First-principles data

We ran rVV10 on P_{S} (1-fold site) in tetragonal Bi₂OS₂ (P4/nmm) (25% P) (remark: doubtful: the moment doesn't fit the electron count, so bands are partly filled on this k-mesh) and found that its total spin moment per cell is 0.642 μ_B and its highest spin moment of any atom is 0.340 μ_B.
We ran optB88-vdW on a neutral Sn vacancy in SnGeSi2Se8 (C2) (48-atom cell) and found that its total spin moment per cell is 2 μ_B and its highest spin moment of any atom is 0.374 μ_B.
We ran LDA on Ni_{Mg} in CaIrO3-type MgGeO₃ (1 in 6) and found that its total spin moment per cell is 2 μ_B and its highest spin moment of any atom is 1.503 μ_B.
We ran HLE16 on As_{S} in orthorhombic Mg₅SSe₄ (Immm) (1 in 7) and found that its total spin moment per cell is 0.994 μ_B and its highest spin moment of any atom is 0.374 μ_B.
When Scᵢ (q = 0) in trigonal AcScTeO₆ (P312) (27-atom cell) is calculated with LDA (remark: doubtful: the run may have ended in a false, metastable or unconverged electronic or spin state), the total spin moment per cell is 0.000 μ_B and the highest spin moment of any atom is 0.000 μ_B.
We ran PBEsol on Mn_{Pb} in tetragonal PbSe₂ (I4/mcm) (1 in 8) and found that its total spin moment per cell is 5.002 μ_B and its highest spin moment of any atom is 4.160 μ_B.
We ran rVV10 on Cr_{Sn} in 4H-SnS₂ (1 in 8) (remark: doubtful: the cell isn't fully relaxed) and found that its total spin moment per cell is 2.069 μ_B and its highest spin moment of any atom is 2.349 μ_B.
We ran PBEsol+SOC on a neutral H vacancy (site 1 of 2) in Li3H3N2 (Pm) (32-atom cell) and found that its total spin moment per cell is 1 μ_B, its highest spin moment of any atom is 0.487 μ_B and its highest atom-resolved orbital moment mL in absolute value is 0.005 μ_B.
When a neutral Ga vacancy in GaAl4BN6 (P3) (72-atom cell) is calculated with r2SCAN, the total spin moment per cell is 3 μ_B and the highest spin moment of any atom is 0.493 μ_B.
When C substituting for Se in chalcopyrite CuAlSe2 (I-42d) (12.5% C) is calculated with LDA, the total spin moment per cell is 0.003 μ_B and the highest spin moment of any atom is 0.001 μ_B.
When V_{Cs} (q = 0) (11-fold site) in tetragonal Cs₃CdBr₅ (I4/mcm) (36-atom cell) is calculated with r2SCAN, the total spin moment per cell is 1 μ_B and the highest spin moment of any atom is 0.290 μ_B.
When Cu_{S} (site 2 of 3) in monoclinic V₅S₈ (C2/m) (1 in 16) is calculated with vdW-DF2 (remark: doubtful: the moment doesn't fit the electron count, so bands are partly filled on this k-mesh), the total spin moment per cell is 13.29 μ_B and the highest spin moment of any atom is 1.620 μ_B.
We ran PBEsol on a neutral P vacancy in Sr2CuP2O8 (C2/m) (26-atom cell) (remark: not the ground state; doubtful) and found that its total spin moment per cell is 1 μ_B and its highest spin moment of any atom is 0.660 μ_B.
We ran r2SCAN on V_{H} (q = 0) in cubic KSrRhH₆ (F-43m) (36-atom cell) and found that its total spin moment per cell is 1 μ_B and its highest spin moment of any atom is 0.207 μ_B.
When Rh_{Cu} in stannite-type Cu₂ZnGeS₄ (1 in 8) is calculated with HLE16, the total spin moment per cell is 2.003 μ_B and the highest spin moment of any atom is 1.320 μ_B.
We ran r2SCAN on S_{Cl} in tetragonal Cs₂OsO₂Cl₄ (I4/mmm) (25% S) and found that its total spin moment per cell is 1 μ_B and its highest spin moment of any atom is 0.400 μ_B.
We ran LDA on Mn_{Ni} (site 1 of 2) in rhombohedral BaNi₄O₈ (R-3m) (1 in 8) and found that its total spin moment per cell is 6.058 μ_B and its highest spin moment of any atom is 2.431 μ_B.
We ran PBEsol+U on As_{O} (next to 1 Ni) in rhombohedral Ba₃NiO₄ (R-3c) (1 in 16) and found that its total spin moment per cell is 7 μ_B and its highest spin moment of any atom is 1.486 μ_B.
When Al_{Zn} in orthorhombic MnZnSnSe₄ (Imma) (1 in 4) is calculated with HSE12s, the total spin moment per cell is 19.54 μ_B and the highest spin moment of any atom is 4.628 μ_B.
When In_{Se} (q = 0) (site 1 of 4) in hexagonal InGaSe₂ (P-6m2) (48-atom cell) is calculated with optPBE-vdW (remark: doubtful), the total spin moment per cell is 0.337 μ_B and the highest spin moment of any atom is 0.026 μ_B.
We ran B3LYP on a neutral Ba interstitial in BaIrAlO6 (P312) (54-atom cell) and found that its total spin moment per cell is 10 μ_B and its highest spin moment of any atom is 0.690 μ_B.
When Ge substituting for N (site 5 of 7) in In6AlN7 (R3m) (14.3% Ge) is calculated with PBEsol (remark: doubtful), the total spin moment per cell is 0.159 μ_B and the highest spin moment of any atom is 0.066 μ_B.
We ran r2SCAN+rVV10 on Hᵢ (q = 0) in tetragonal Cs₂CuMnCl₆ (I4/mmm) (30-atom cell) and found that its total spin moment per cell is 13 μ_B and its highest spin moment of any atom is 4.371 μ_B.
When P substituting for S (site 2 of 3) in Ga6Al2Se5S3 (P3m1) (1 in 9) is calculated with r2SCAN+D3(BJ), the total spin moment per cell is 1 μ_B and the highest spin moment of any atom is 0.318 μ_B.
We ran DD-r2SCANH on a neutral Al interstitial in Al7P5As2 (R3m) (56-atom cell) (remark: doubtful) and found that its total spin moment per cell is 0.500 μ_B and its highest spin moment of any atom is 0.084 μ_B.
When Te_{Cl} in tetragonal K₂MgCl₂I₂ (I4/mmm) (1 in 10) is calculated with SCAN+rVV10, the total spin moment per cell is 0.999 μ_B and the highest spin moment of any atom is 0.408 μ_B.
When a neutral Si vacancy (site 1 of 3) in Ca2CoPt3Si4 (P-4m2) (30-atom cell) is calculated with PBEsol (remark: doubtful), the total spin moment per cell is 1.374 μ_B.
We ran r2SCAN on Hg3Zn12S3As2Se10 (Cm) (middle pair) (remark: doubtful) and found that its total spin moment per cell is 0.392 μ_B and its highest spin moment of any atom is 0.070 μ_B.
When Mn_{Fe} in triclinic FeAsO₄ (P-1) (1 in 10) is calculated with r2SCAN, the total spin moment per cell is 1 μ_B and the highest spin moment of any atom is 3.955 μ_B.
We ran r2SCAN on In_{Sn} in triclinic TlHSnF₆ (P1) (1 in 4) and found that its total spin moment per cell is 1 μ_B and its highest spin moment of any atom is 0.453 μ_B.
We ran r2SCAN+rVV10 on V substituting for Mo in CsScMo2O8 (P-3m1) (1 in 6) and found that its total spin moment per cell is 1 μ_B and its highest spin moment of any atom is 0.430 μ_B.
We ran LDA on Sb_{Se} (next to 1 Cu and 2 In) in tetragonal CuIn₄AlSe₈ (P-42m) (1 in 16) (remark: doubtful) and found that its total spin moment per cell is 0.301 μ_B and its highest spin moment of any atom is 0.063 μ_B.